Relaxed structures from a DFT study of the gas-phase ligand exchange GaF3 + SiH(CH3)3 → GaHF2 + SiF(CH3)3

They can include metastable forms and fragments. Learned potentials proposed many of the starting structures.

The products' complex (3 C, 3 F, 1 Ga, 10 H and 1 Si atoms, singlet), relaxed in ωB97X-D3(BJ):
18
pbc="F F F"
Ga -2.487 0.326 -1.336
F -1.851 -0.702 -2.621
F -1.603 1.864 -1.309
F -1.285 -0.467 0.151
C 0.437 1.409 1.335
H 1.485 1.685 1.532
H -0.078 1.314 2.304
H -0.034 2.221 0.76
Si 0.365 -0.167 0.371
H -3.92 0.194 -0.784
C 1.097 -0.057 -1.319
H 0.72 0.829 -1.849
H 2.194 0.018 -1.243
H 0.847 -0.946 -1.918
C 0.932 -1.648 1.33
H 2.007 -1.561 1.558
H 0.782 -2.574 0.754
H 0.39 -1.74 2.284

The reactants' complex (3 C, 3 F, 1 Ga, 10 H and 1 Si atoms, singlet), relaxed in ωB97X-D3(BJ):
18
pbc="F F F"
Ga -1.308 2.153 0.289
F -3.035 2.195 0.558
F -0.674 2.905 -1.164
F -0.274 2.209 1.712
C 0.106 -1.153 1.622
H 0.96 -1.839 1.747
H -0.817 -1.717 1.825
H 0.199 -0.345 2.362
Si 0.111 -0.451 -0.092
H -1.174 0.43 -0.15
C 1.568 0.624 -0.479
H 1.748 1.353 0.324
H 2.464 -0.01 -0.581
H 1.42 1.173 -1.421
C -0.271 -1.684 -1.428
H 0.549 -2.418 -1.5
H -0.37 -1.19 -2.407
H -1.202 -2.233 -1.218
